According to r2SCAN+rVV10, the reaction N-H* + HfCpCl3 → N-HfCl3* + CpH (HfCpCl3 = trichloro(cyclopentadienyl)hafnium) on a-Si3N4 with 4.3 NH2/nm² and 4.3 NH/nm² (1.16 nm² cell) (remark: one patch of a glass that a learned potential made; the slab has a lower form) has a Bader charge of the reacting N atom at the transition state of -1.68 e, a Bader charge of the reacting H atom at the transition state of 0.33 e and a Bader charge of the reacting Hf atom at the transition state of 2.51 e.
According to r2SCAN+rVV10, the reaction TiCl4 → TiCl3* + Cl* on bare TiN(100) (1.16 nm² cell) (remark: a structure isn't fully relaxed) has a Bader charge of the reacting N atom at the transition state of -1.88 e and a Bader charge of the reacting Cl atom at the transition state of -0.72 e.
According to r2SCAN+rVV10, the reaction N-H* + Si2H6 → N-SiH3* + SiH4 on amorphous Si2N2O substrate exposing 1.7 NH2, 3.4 OH and 3.4 NH sites per square nanometer (1.18 nm² cell) (remark: one patch of a glass that a learned potential made; the slab has a lower form) has a Bader charge of the reacting N atom at the transition state of -1.76 e and a Bader charge of the reacting H atom at the transition state of 0.45 e.
According to r2SCAN+rVV10, the reaction [C4H12NSi]* + Mo(CO)6 → [C4H12NSi]Mo(CO)5* + CO at a full inhibitor layer of bis(dimethylamino)dimethylsilane (bound by SiMe2(NMe2)2 + H* → SiC4H12N* + C2H7N; 1.8 per nm²) on OH-terminated amorphous Al2O3 (7.2 OH nm⁻²) (1.11 nm² cell) (remark: an unconfirmed saddle; one patch of a glass that a learned potential made; the slab has a lower form) has a Bader charge of the reacting N atom at the transition state of -1.42 e, a Bader charge of the reacting Mo atom at the transition state of 1.44 e and a Bader charge of the reacting C atom at the transition state of 1.10 e.
According to r2SCAN+rVV10, the reaction [C4H12NSi]* + Ru(dmbd)(CO)3 → [C4H12NSi]Ru(dmbd)(CO)2* + CO (Ru(dmbd)(CO)3 = tricarbonyl(2,3-dimethylbutadiene)ruthenium) at a full inhibitor layer of bis(dimethylamino)dimethylsilane (bound by SiMe2(NMe2)2 + H* → SiC4H12N* + C2H7N; 0.7 per nm²) on model SiOCH: methylated a-SiO2, 2.8 Si-CH3 nm⁻², 1.4 OH nm⁻² (1.45 nm² cell) (remark: an unconfirmed saddle; one patch of a glass that a learned potential made; the slab may have a lower form) has a Bader charge of the reacting N atom at the transition state of -1.46 e, a Bader charge of the reacting Ru atom at the transition state of 0.86 e and a Bader charge of the reacting C atom at the transition state of 1.04 e.
At the r2SCAN+rVV10 level, the reaction [C6H17N2Si]* + RuCpEt(CO)2 → [C6H17N2Si]Ru(C5H5)Et(CO)* + CO (RuCpEt(CO)2 = dicarbonyl(cyclopentadienyl)(ethyl)ruthenium) at a full inhibitor layer of bis(dimethylamino)dimethylsilane (bound by SiMe2(NMe2)2 → SiC6H17N2* + ½ H2; 1.9 per nm²) on bare Ru(0001) (1.57 nm² cell) (remark: an unconfirmed saddle) shows a Bader charge of the reacting N atom at the transition state of -1.43 e, a Bader charge of the reacting Ru atom at the transition state of 0.83 e and a Bader charge of the reacting C atom at the transition state of 1.08 e.
At the r2SCAN+rVV10 level, the reaction H2(g) → H* + H* (dissociative adsorption; H goes to the N rest atom and H to the Ga adatom) at an adatom and the nearest rest atom (bare Ga and bare N) on clean GaN(000-1) with a 2×2 Ga-adatom reconstruction (1.05 nm² cell) shows a Bader charge of the reacting N atom at the transition state of -1.52 e and a Bader charge of the reacting Ga atom at the transition state of 1.41 e.
At the r2SCAN+rVV10 level, the reaction N-H* + MoCp2H2 → N-MoH2(C5H5)* + CpH (MoCp2H2 = bis(cyclopentadienyl)dihydridomolybdenum) on AlN(0001) with every outermost Al atom capped, 75% by NH2 and 25% by NH3 (1.00 nm² cell) (remark: the polar slab has an unscreened field) shows a Bader charge of the reacting N atom at the transition state of -1.51 e, a Bader charge of the reacting H atom at the transition state of 0.09 e and a Bader charge of the reacting Mo atom at the transition state of 1.42 e.